First-principles data

H + Br system (two neutral atoms in free space), classical trajectories on the repulsive branch of the lowest potential curve found, H impinging on stationary Br, laboratory impact energy; scalar-relativistic r2SCAN (remark: not checked against measurements); nuclear stopping cross section (at 101 eV): 2.29 eV Å²; nuclear stopping cross section (at 304 eV): 3.02 eV Å²; nuclear stopping cross section (at 1013 eV): 3.51 eV Å²; nuclear stopping cross section (at 3038 eV): 3.36 eV Å²
an isolated pair of neutral P and Kr atoms, lowest electronic state found, classical scattering by the repulsive part of the potential, P striking Kr at rest, by laboratory energy; scalar-relativistic r2SCAN (remark: not checked against measurements); nuclear stopping cross section (at 137 eV): 213 eV Å²; nuclear stopping cross section (at 411 eV): 363 eV Å²; nuclear stopping cross section (at 1370 eV): 579 eV Å²; nuclear stopping cross section (at 4109 eV): 813 eV Å²
He + Ag system (two neutral atoms in free space), classical trajectories on the repulsive branch of the lowest potential curve found, Ag impinging on stationary He, laboratory impact energy; scalar-relativistic r2SCAN (remark: not checked against measurements); nuclear stopping cross section (at 2795 eV): 303 eV Å²; nuclear stopping cross section (at 8385 eV): 465 eV Å²; nuclear stopping cross section (at 27950 eV): 657 eV Å²; nuclear stopping cross section (at 83849 eV): 717 eV Å²
Sb + Au system (two neutral atoms in free space), classical trajectories on the repulsive branch of the lowest potential curve found, Sb impinging on stationary Au, laboratory impact energy; scalar-relativistic r2SCAN (remark: not checked against measurements); nuclear stopping cross section (at 162 eV): 440 eV Å²; nuclear stopping cross section (at 485 eV): 882 eV Å²; nuclear stopping cross section (at 1618 eV): 1700 eV Å²; nuclear stopping cross section (at 4855 eV): 2870 eV Å²
Be + Ar system (two neutral atoms in free space), classical trajectories on the repulsive branch of the lowest potential curve found, Ar impinging on stationary Be, laboratory impact energy; scalar-relativistic r2SCAN (remark: not checked against measurements); nuclear stopping cross section (at 543 eV): 322 eV Å²; nuclear stopping cross section (at 1630 eV): 437 eV Å²; nuclear stopping cross section (at 5433 eV): 554 eV Å²; nuclear stopping cross section (at 16298 eV): 574 eV Å²
an isolated pair of neutral K and In atoms, lowest electronic state found, classical scattering by the repulsive part of the potential, K striking In at rest, by laboratory energy; scalar-relativistic r2SCAN (remark: not checked against measurements); nuclear stopping cross section (at 134 eV): 229 eV Å²; nuclear stopping cross section (at 402 eV): 402 eV Å²; nuclear stopping cross section (at 1341 eV): 704 eV Å²; nuclear stopping cross section (at 4022 eV): 1040 eV Å²
Kr + Sn system (two neutral atoms in free space), classical trajectories on the repulsive branch of the lowest potential curve found, Sn impinging on stationary Kr, laboratory impact energy; scalar-relativistic r2SCAN (remark: not checked against measurements); nuclear stopping cross section (at 242 eV): 614 eV Å²; nuclear stopping cross section (at 725 eV): 1130 eV Å²; nuclear stopping cross section (at 2417 eV): 2090 eV Å²; nuclear stopping cross section (at 7250 eV): 3280 eV Å²
Hf + Ir system (two neutral atoms in free space), classical trajectories on the repulsive branch of the lowest potential curve found, Ir impinging on stationary Hf, laboratory impact energy; scalar-relativistic r2SCAN (remark: not checked against measurements); nuclear stopping cross section (at 208 eV): 519 eV Å²; nuclear stopping cross section (at 623 eV): 1080 eV Å²; nuclear stopping cross section (at 2077 eV): 2210 eV Å²; nuclear stopping cross section (at 6231 eV): 3950 eV Å²
an isolated pair of neutral Ba and Hg atoms, lowest electronic state found, classical scattering by the repulsive part of the potential, Hg striking Ba at rest, by laboratory energy; scalar-relativistic r2SCAN (remark: not checked against measurements); nuclear stopping cross section (at 246 eV): 720 eV Å²; nuclear stopping cross section (at 738 eV): 1410 eV Å²; nuclear stopping cross section (at 2461 eV): 2770 eV Å²; nuclear stopping cross section (at 7382 eV): 4650 eV Å²
Cr + Fe system (two neutral atoms in free space), classical trajectories on the repulsive branch of the lowest potential curve found, Fe impinging on stationary Cr, laboratory impact energy; scalar-relativistic r2SCAN (remark: not checked against measurements); nuclear stopping cross section (at 207 eV): 293 eV Å²; nuclear stopping cross section (at 622 eV): 556 eV Å²; nuclear stopping cross section (at 2074 eV): 1030 eV Å²; nuclear stopping cross section (at 6222 eV): 1620 eV Å²
an isolated pair of neutral N and Si atoms, lowest electronic state found, classical scattering by the repulsive part of the potential, N striking Si at rest, by laboratory energy; scalar-relativistic r2SCAN (remark: not checked against measurements); nuclear stopping cross section (at 150 eV): 130 eV Å²; nuclear stopping cross section (at 450 eV): 196 eV Å²; nuclear stopping cross section (at 1499 eV): 273 eV Å²
Li + As system (two neutral atoms in free space), classical trajectories on the repulsive branch of the lowest potential curve found, Li impinging on stationary As, laboratory impact energy; scalar-relativistic r2SCAN (remark: not checked against measurements); nuclear stopping cross section (at 109 eV): 28.7 eV Å²; nuclear stopping cross section (at 328 eV): 44.3 eV Å²; nuclear stopping cross section (at 1093 eV): 58.5 eV Å²; nuclear stopping cross section (at 3278 eV): 66.2 eV Å²
P + Cl system (two neutral atoms in free space), classical trajectories on the repulsive branch of the lowest potential curve found, P impinging on stationary Cl, laboratory impact energy; scalar-relativistic r2SCAN (remark: not checked against measurements); nuclear stopping cross section (at 187 eV): 301 eV Å²; nuclear stopping cross section (at 562 eV): 494 eV Å²; nuclear stopping cross section (at 1874 eV): 720 eV Å²; nuclear stopping cross section (at 5621 eV): 913 eV Å²
an isolated pair of neutral Mn and Os atoms, lowest electronic state found, classical scattering by the repulsive part of the potential, Mn striking Os at rest, by laboratory energy; scalar-relativistic r2SCAN (remark: not checked against measurements); nuclear stopping cross section (at 129 eV): 175 eV Å²; nuclear stopping cross section (at 387 eV): 352 eV Å²; nuclear stopping cross section (at 1289 eV): 692 eV Å²; nuclear stopping cross section (at 3866 eV): 1150 eV Å²
an isolated pair of neutral Be and W atoms, lowest electronic state found, classical scattering by the repulsive part of the potential, Be striking W at rest, by laboratory energy; scalar-relativistic r2SCAN (remark: not checked against measurements); nuclear stopping cross section (at 105 eV): 22.0 eV Å²; nuclear stopping cross section (at 315 eV): 37.2 eV Å²; nuclear stopping cross section (at 1049 eV): 58.0 eV Å²; nuclear stopping cross section (at 3147 eV): 76.8 eV Å²
an isolated pair of neutral Tc and Cd atoms, lowest electronic state found, classical scattering by the repulsive part of the potential, Cd striking Tc at rest, by laboratory energy; scalar-relativistic r2SCAN (remark: not checked against measurements); nuclear stopping cross section (at 215 eV): 547 eV Å²; nuclear stopping cross section (at 644 eV): 1030 eV Å²; nuclear stopping cross section (at 2148 eV): 1960 eV Å²; nuclear stopping cross section (at 6445 eV): 3230 eV Å²
an isolated pair of neutral F and Xe atoms, lowest electronic state found, classical scattering by the repulsive part of the potential, Xe striking F at rest, by laboratory energy; scalar-relativistic r2SCAN (remark: not checked against measurements); nuclear stopping cross section (at 791 eV): 578 eV Å²; nuclear stopping cross section (at 2373 eV): 1070 eV Å²; nuclear stopping cross section (at 7911 eV): 1730 eV Å²; nuclear stopping cross section (at 23732 eV): 2410 eV Å²
Ca + Bi system (two neutral atoms in free space), classical trajectories on the repulsive branch of the lowest potential curve found, Ca impinging on stationary Bi, laboratory impact energy; scalar-relativistic r2SCAN (remark: not checked against measurements); nuclear stopping cross section (at 119 eV): 167 eV Å²; nuclear stopping cross section (at 358 eV): 301 eV Å²; nuclear stopping cross section (at 1192 eV): 527 eV Å²; nuclear stopping cross section (at 3575 eV): 819 eV Å²
an isolated pair of neutral C and Ca atoms, lowest electronic state found, classical scattering by the repulsive part of the potential, Ca striking C at rest, by laboratory energy; scalar-relativistic r2SCAN (remark: not checked against measurements); nuclear stopping cross section (at 434 eV): 302 eV Å²; nuclear stopping cross section (at 1301 eV): 514 eV Å²; nuclear stopping cross section (at 4337 eV): 709 eV Å²; nuclear stopping cross section (at 13010 eV): 828 eV Å²
C + Sn system (two neutral atoms in free space), classical trajectories on the repulsive branch of the lowest potential curve found, Sn impinging on stationary C, laboratory impact energy; scalar-relativistic r2SCAN (remark: not checked against measurements); nuclear stopping cross section (at 1088 eV): 494 eV Å²; nuclear stopping cross section (at 3265 eV): 851 eV Å²; nuclear stopping cross section (at 10883 eV): 1380 eV Å²; nuclear stopping cross section (at 32650 eV): 1800 eV Å²
an isolated pair of neutral Ru and I atoms, lowest electronic state found, classical scattering by the repulsive part of the potential, Ru striking I at rest, by laboratory energy; scalar-relativistic r2SCAN (remark: not checked against measurements); nuclear stopping cross section (at 180 eV): 482 eV Å²; nuclear stopping cross section (at 539 eV): 938 eV Å²; nuclear stopping cross section (at 1796 eV): 1740 eV Å²; nuclear stopping cross section (at 5389 eV): 2840 eV Å²
Mg + Cl system (two neutral atoms in free space), classical trajectories on the repulsive branch of the lowest potential curve found, Mg impinging on stationary Cl, laboratory impact energy; scalar-relativistic r2SCAN (remark: not checked against measurements); nuclear stopping cross section (at 169 eV): 233 eV Å²; nuclear stopping cross section (at 506 eV): 363 eV Å²; nuclear stopping cross section (at 1686 eV): 558 eV Å²; nuclear stopping cross section (at 5057 eV): 671 eV Å²
an isolated pair of neutral O and Tc atoms, lowest electronic state found, classical scattering by the repulsive part of the potential, Tc striking O at rest, by laboratory energy; scalar-relativistic r2SCAN (remark: not checked against measurements); nuclear stopping cross section (at 712 eV): 421 eV Å²; nuclear stopping cross section (at 2136 eV): 799 eV Å²; nuclear stopping cross section (at 7120 eV): 1380 eV Å²; nuclear stopping cross section (at 21359 eV): 1870 eV Å²
an isolated pair of neutral N and Cr atoms, lowest electronic state found, classical scattering by the repulsive part of the potential, Cr striking N at rest, by laboratory energy; scalar-relativistic r2SCAN (remark: not checked against measurements); nuclear stopping cross section (at 471 eV): 296 eV Å²; nuclear stopping cross section (at 1414 eV): 535 eV Å²; nuclear stopping cross section (at 4712 eV): 843 eV Å²; nuclear stopping cross section (at 14136 eV): 1030 eV Å²
He + Tl system (two neutral atoms in free space), classical trajectories on the repulsive branch of the lowest potential curve found, He impinging on stationary Tl, laboratory impact energy; scalar-relativistic r2SCAN (remark: not checked against measurements); nuclear stopping cross section (at 102 eV): 7.40 eV Å²; nuclear stopping cross section (at 306 eV): 11.3 eV Å²; nuclear stopping cross section (at 1020 eV): 16.2 eV Å²; nuclear stopping cross section (at 3059 eV): 19.3 eV Å²
Ge + Mo system (two neutral atoms in free space), classical trajectories on the repulsive branch of the lowest potential curve found, Ge impinging on stationary Mo, laboratory impact energy; scalar-relativistic r2SCAN (remark: not checked against measurements); nuclear stopping cross section (at 176 eV): 377 eV Å²; nuclear stopping cross section (at 527 eV): 701 eV Å²; nuclear stopping cross section (at 1757 eV): 1260 eV Å²; nuclear stopping cross section (at 5271 eV): 2040 eV Å²
Mo + Te system (two neutral atoms in free space), classical trajectories on the repulsive branch of the lowest potential curve found, Mo impinging on stationary Te, laboratory impact energy; scalar-relativistic r2SCAN (remark: not checked against measurements); nuclear stopping cross section (at 175 eV): 478 eV Å²; nuclear stopping cross section (at 526 eV): 900 eV Å²; nuclear stopping cross section (at 1752 eV): 1640 eV Å²; nuclear stopping cross section (at 5256 eV): 2670 eV Å²
Ni + W system (two neutral atoms in free space), classical trajectories on the repulsive branch of the lowest potential curve found, W impinging on stationary Ni, laboratory impact energy; scalar-relativistic r2SCAN (remark: not checked against measurements); nuclear stopping cross section (at 413 eV): 604 eV Å²; nuclear stopping cross section (at 1240 eV): 1200 eV Å²; nuclear stopping cross section (at 4132 eV): 2360 eV Å²; nuclear stopping cross section (at 12397 eV): 4000 eV Å²
Cr + Os system (two neutral atoms in free space), classical trajectories on the repulsive branch of the lowest potential curve found, Cr impinging on stationary Os, laboratory impact energy; scalar-relativistic r2SCAN (remark: not checked against measurements); nuclear stopping cross section (at 127 eV): 167 eV Å²; nuclear stopping cross section (at 382 eV): 336 eV Å²; nuclear stopping cross section (at 1273 eV): 658 eV Å²; nuclear stopping cross section (at 3820 eV): 1090 eV Å²
Ne + Ge system (two neutral atoms in free space), classical trajectories on the repulsive branch of the lowest potential curve found, Ge impinging on stationary Ne, laboratory impact energy; scalar-relativistic r2SCAN (remark: not checked against measurements); nuclear stopping cross section (at 460 eV): 424 eV Å²; nuclear stopping cross section (at 1380 eV): 763 eV Å²; nuclear stopping cross section (at 4599 eV): 1200 eV Å²; nuclear stopping cross section (at 13797 eV): 1630 eV Å²
Cr + Br system (two neutral atoms in free space), classical trajectories on the repulsive branch of the lowest potential curve found, Cr impinging on stationary Br, laboratory impact energy; scalar-relativistic r2SCAN (remark: not checked against measurements); nuclear stopping cross section (at 165 eV): 310 eV Å²; nuclear stopping cross section (at 495 eV): 568 eV Å²; nuclear stopping cross section (at 1651 eV): 979 eV Å²; nuclear stopping cross section (at 4952 eV): 1450 eV Å²
Na + Cr system (two neutral atoms in free space), classical trajectories on the repulsive branch of the lowest potential curve found, Cr impinging on stationary Na, laboratory impact energy; scalar-relativistic r2SCAN (remark: not checked against measurements); nuclear stopping cross section (at 326 eV): 396 eV Å²; nuclear stopping cross section (at 979 eV): 628 eV Å²; nuclear stopping cross section (at 3262 eV): 961 eV Å²; nuclear stopping cross section (at 9785 eV): 1300 eV Å²